Simulation summary

At the r²SCAN+rVV10 level, Ba2AuSb (space group Fm-3m) (at 300 K) shows a cubic forces at classical thermal displacements percent of harmonic of 23, a four phonon percent of heat carrying phonons scattering of 18 and a tunnelling percent of conductivity of 14. At the r²SCAN level, Ruddlesden-Popper SrLa2Al2O7 shows a volume of 12.1 Å³/atom. At the HSE06 + SOC level, free carriers (electrons) in BiGaO3 (space group Pcca) shows a highest power factor over relaxation time (300 K) of 2.5 ×10¹⁰ W/(m K² s), a highest power factor over relaxation time (600 K) of 6.9 ×10¹⁰ W/(m K² s) and a highest power factor over relaxation time (900 K) of 12 ×10¹⁰ W/(m K² s). At the r²SCAN level, La3Y13O24 (space group C2) shows a mean phonon frequency (La) of 151 cm-1, a mean phonon frequency (Y) of 194 cm-1 and a mean phonon frequency (O) of 386 cm-1. At the HSE06 + SOC level, p-type transport in PtS (platinum monosulfide) (space group P4_2/mmc) shows a highest power factor over relaxation time (300 K) of 15 ×10¹⁰ W/(m K² s), a highest power factor over relaxation time (600 K) of 45 ×10¹⁰ W/(m K² s) and a highest power factor over relaxation time (900 K) of 80 ×10¹⁰ W/(m K² s). According to r²SCAN, AgCuIn2S4 (space group I-4) (remark: signs depend on the cell's orientation) has a piezoelectric stress coefficient (e14) of -0.28 C/m², a piezoelectric stress coefficient (e15) of 0.03 C/m², a piezoelectric stress coefficient (e31) of 0.01 C/m² and a piezoelectric stress coefficient (e36) of -0.28 C/m². According to r²SCAN+rVV10, Ba3PtS2 (space group Immm) (at T = 600 K) has a cubic forces at classical thermal displacements percent of harmonic of 28, a four phonon percent of heat carrying phonons scattering of 15 and a tunnelling percent of conductivity of 6. According to r²SCAN+U and PBEsol+U, NiGa2O4 (nickel gallate) (space group P4_122) has an elastic constant (C11) of 354 GPa, an elastic constant (C12) of 120 GPa, an elastic constant (C13) of 168 GPa, an elastic constant (C33) of 300 GPa, an elastic constant (C44) of 115 GPa and an elastic constant (C66) of 68.1 GPa. According to HSE06 + SOC, free carriers (electrons) in HfTiO4 (hafnium titanate) (space group Cmmm) has a highest power factor over relaxation time (300 K) of 23 ×10¹⁰ W/(m K² s), a highest power factor over relaxation time (600 K) of 55 ×10¹⁰ W/(m K² s) and a highest power factor over relaxation time (900 K) of 76 ×10¹⁰ W/(m K² s). At the HSE06 + SOC level, monoclinic CoSb2 (space group P21/c) shows a undoped conductivity over relaxation time (third, 300 K) of 23 ×10¹⁸ per Ω m s, a undoped conductivity over relaxation time (third, 600 K) of 28 ×10¹⁸ per Ω m s and a undoped conductivity over relaxation time (third, 900 K) of 33 ×10¹⁸ per Ω m s. According to r²SCAN, antiperovskite Ti3InC (space group Pm-3m) has an electron phonon coupling lambda of 0.29, a three lowest branches share of lambda of 35 %, a superconducting temperature of 0.00 K, a superconducting temperature anisotropic of 0.00 K, a Sommerfeld coefficient with phonon enhancement of 9.4 mJ/(K² mol of formula units) and a states of both spins at Fermi level of 0.62 per eV per atom. According to HSE06 + SOC, holes in Ag2MgSiS4 (space group I-42m) has a highest power factor over relaxation time (300 K) of 11 ×10¹⁰ W/(m K² s), a highest power factor over relaxation time (600 K) of 31 ×10¹⁰ W/(m K² s) and a highest power factor over relaxation time (900 K) of 42 ×10¹⁰ W/(m K² s).